Simulation summary

YMgCu [C2/m, #12]
functional: DFT (r2SCAN)
elastic constant (C11): 80.9 GPa
elastic constant (C12): 55.4 GPa
elastic constant (C13): 37.5 GPa
elastic constant (C22): 69.1 GPa
elastic constant (C23): 57.7 GPa
elastic constant (C33): 81.9 GPa

C10H14N2NiO6 [P21, #4]
functional: r2SCAN+rVV10
elastic constant (C11): 37.4 GPa
elastic constant (C12): 5.0 GPa
elastic constant (C13): 9.0 GPa
elastic constant (C22): 43.5 GPa
elastic constant (C23): 6.4 GPa
elastic constant (C33): 90.2 GPa

Sr4AlNbO8 [P21/c, #14]
functional: DFT (r2SCAN)
elastic constant (C46): -1.0 GPa

C9H14ClNO4 [P-1, #2]
functional: r2SCAN+rVV10
elastic constant (C45): 0.7 GPa
elastic constant (C46): 1.0 GPa
elastic constant (C56): -0.4 GPa